Simulation summary

bare bixbyite In2O3(111), recoil ejection of O from the surface, kick along the outward normal to the O atom, which has 4 O-In bonds to the surface and lies 1.36 Å below the highest atom, 1.78 nm² cell at 0 K, one trajectory after a recoil of 7.58 eV
functional: r²SCAN molecular dynamics
potential energy gain after 5.68 fs: 0.37 eV
potential energy gain after 11.63 fs: 1.42 eV
potential energy gain after 17.13 fs: 2.79 eV
potential energy gain after 25.12 fs: 4.51 eV
potential energy gain after 35.67 fs: 5.48 eV
potential energy gain after 48.65 fs: 5.96 eV

fluorinated (-111)-oriented surface of monoclinic-phase HfO2 with fluorine at 18.3 atoms per square nanometre, recoil ejection of O from the surface, O held by 3 O-Hf bonds to the surface, 1.84 Å below the outermost atom, knocked at 50° to the outward normal with a random open azimuth, 14.48 eV recoil, single trajectory, 1.31 nm² slab cell, 0 K
functional: r²SCAN molecular dynamics
potential energy gain after 70.88 fs: 11.64 eV
potential energy gain after 85.28 fs: 11.86 eV

bare a-InGaZnO4, one impact of a neutral 25 eV Cl atom, perpendicular impact on a slab at 0 K, lateral offsets of 0.86 Å from O lying 2.0 Å below the uppermost host atom and 1.02 Å from Zn lying 2.0 Å below it, depth negative above that atom
functional: r²SCAN molecular dynamics
remark: one trajectory, not a mean; a learned potential made the glass
potential energy gain after 0.8 fs: -0.19 eV
potential energy gain after 6.1 fs: -0.38 eV
potential energy gain after 11.5 fs: -0.75 eV
potential energy gain after 16.8 fs: -0.28 eV
potential energy gain after 22.5 fs: 7.49 eV
potential energy gain after 25.6 fs: 12.25 eV

non-crystalline Al2O3 with OH, rearranged, then with added HF at an areal density of 5.4 nm⁻², recoil ejection of AlF2 from the surface, centre-of-mass kick of 10.2 eV on AlF2 along the outward normal, anchored by 2 Al-O and 1 Al-F bonds, Al lying 1.29 Å under the highest atom, 1.11 nm² cell, 0 K, one trajectory
functional: r²SCAN molecular dynamics
remark: may be off, as the trajectory didn't conserve energy well; a learned potential made the glass
potential energy gain after 135.04 fs: 6.16 eV
potential energy gain after 165.04 fs: 5.53 eV
potential energy gain after 189.19 fs: 5.67 eV
potential energy gain after 221.09 fs: 6.50 eV
potential energy gain after 269.17 fs: 5.76 eV